Simulation summary

When ordered Ba0.5Sr0.5F2 (R-3m, #166) is calculated with PBE, the average electron effective mass is 0.50 m_0.